| formula | space group | theory | remark | Na$_2$MgZnAs$_2$–Na$_2$MgZnSb$_2$ mixing energy (P$\bar{4}$m2 endmembers as reference) [meV/atom] |
|---|---|---|---|---|
| Na4Mg2Zn2SbAs3 | Fmm2 | r2SCAN+D3(BJ) | doubtful: it includes the strain energy of another functional's geometry | 10.77 |
| Na$_4$Mg$_2$Zn$_2$Sb$_3$As | Fmm2 | r2SCAN | doubtful: the cell and its end members may not have kept one structure | 0.283 |